First-principles data

RPBE at r2SCAN's lattice gives a defect pair of a substitutional manganese impurity at the gallium site and a substitutional silicon impurity at the gallium site in GaN (gallium mononitride) (charge state 0, Cs symmetry) a mean distance from Si to 4 N neighbours (for the defect's Si) of 1.776 Å.